First-principles data

Formula & Space group & Method & Remark & Structural energy difference relative to the R$\bar{3}$m form [meV/atom] \\
\hline
TiSe$_2$ & P6$_3$/mmc & PET-MAD-S 1.6 (machine-learned potential) & doubtful: it includes the strain energy of another functional's geometry & 140.8 \\
Ba$_2$Rh$_2$Zn & C2/c & r2SCAN & doubtful & 24.24 \\
ordered Mg$_{0.5}$Cd$_{0.5}$Cl & P6$_{3}$/mmc, #194 & optB86b-vdW & - & 0.03 \\
LaY$_4$ & Cmmm & rVV10 & doubtful: it includes the strain energy of another functional's geometry & 12.33 \\